Simulation summary

Crystal, System, Theory, Remark, Result
the reaction H2* + Cl* → HCl* + H* on Al/Ni-terminated NiAl(110) precovered with 8.5 Cl per nm², 0.94 nm² cell, harmonic transition-state theory on RPBE//rev-vdW-DF2, "the barrier may be too high, as the path starts above the reactants' lowest state; the layer rearranges into a higher form than its reference, and a lower one may exist", "log10 of the forward rate constant in s⁻¹ (200 °C, per site at unit coverages) -4.8; log10 of the forward rate constant in s⁻¹ (300 °C, per site at unit coverages) -2.4; log10 of the forward rate constant in s⁻¹ (400 °C, per site at unit coverages) -0.6; log10 of the backward rate constant in s⁻¹ (300 °C, per site at unit coverages) -1.5"
amorphous InGaZnO4 (cooled at 270 K/ps), "O atom (bonded to 1 In, 1 Ga and 1 Zn at 1.85 to 2.15 Å), defect-free, quenched sample 5", LAK on r2SCAN geometries, such values missed their lab check; a learned potential made the glass, quadrupole coupling C_Q of ¹⁷O 4.21 MHz
gaseous Ru(allyl)Cl(CO)⁺, "doublet, cation of: (allyl)(carbonyl)chlororuthenium", ωB97X-D3(BJ), -, Hirshfeld spin population on the Cl atom 0.12; Hirshfeld spin population on the carbonyl ligand 0.00
surface reaction NH₃(ads) + O(ads) → NH₂(ads) + OH(ads) on Si-terminated C49 TiSi₂(021) (a < c < b setting), -, r2SCAN+rVV10//rev-vdW-DF2, not checked against measurements, reaction energy (each species adsorbed separately) -0.89 eV